ring opening of adsorbed cyclo[CCCHCH(O)CH] to CHCCCHCHO* on Rh(100) / harmonic transition-state theory on RPBE//rev-vdW-DF2 / log10 of the forward rate constant in s⁻¹ (200 °C): 3.7 / log10 of the forward rate constant in s⁻¹ (300 °C): 5.5 / log10 of the forward rate constant in s⁻¹ (400 °C): 6.8 / log10 of the backward rate constant in s⁻¹ (300 °C): -2.4
CH3OH* → CH3* + OH* on Mo(110) precovered with 10.7 O atoms/nm², 1.12 nm² of surface per periodic cell / harmonic transition-state theory on RPBE//rev-vdW-DF2 (remark: the layer has a lower arrangement that the search missed) / log10 of the forward rate constant in s⁻¹ (200 °C): 0.1 / log10 of the forward rate constant in s⁻¹ (300 °C): 2.5 / log10 of the forward rate constant in s⁻¹ (400 °C): 4.2 / log10 of the backward rate constant in s⁻¹ (300 °C, per site at unit coverages): -6.2 / log10 of the reaction probability per collision from the gas (300 °C, if the layer doesn't block it): -12.4
elementary step SiHOC(CH3)(CHC(CH3)(O))* → SiOC(CH3)(CHC(CH3)(O))* + H* over the Ru(10-11) slab / harmonic transition-state theory on RPBE//rev-vdW-DF2 (remark: the saddle is mainly another motion than the bond's breaking) / log10 of the forward rate constant in s⁻¹ (200 °C): 12.7 / log10 of the forward rate constant in s⁻¹ (300 °C): 12.7 / log10 of the forward rate constant in s⁻¹ (400 °C): 12.8 / log10 of the backward rate constant in s⁻¹ (300 °C, per site at unit coverages): 7.8
elementary step H2O2* → OOH* + H* on PF3-covered Ir(111) with 2.9 preadsorbed PF3 per nm², 1.03 nm² of surface per periodic cell / harmonic transition-state theory on RPBE//rev-vdW-DF2 (remark: may be too fast, as any rise to the separated fragments isn't counted; a reactant or product has no intact minimum; further bonds break past the saddle) / log10 of the forward rate constant in s⁻¹ (200 °C): 6.1 / log10 of the forward rate constant in s⁻¹ (300 °C): 7.3 / log10 of the forward rate constant in s⁻¹ (400 °C): 8.1
the reaction Ni(acac)* → Ni* + acac* on Ni/Si-terminated NiSi(111), acac: acetylacetonate / harmonic transition-state theory on RPBE//rev-vdW-DF2 (remark: no saddle was found on the path) / log10 of the forward rate constant in s⁻¹ (200 °C): 12.4 / log10 of the forward rate constant in s⁻¹ (300 °C): 12.6 / log10 of the forward rate constant in s⁻¹ (400 °C): 12.8 / log10 of the backward rate constant in s⁻¹ (300 °C, per site at unit coverages): 11.2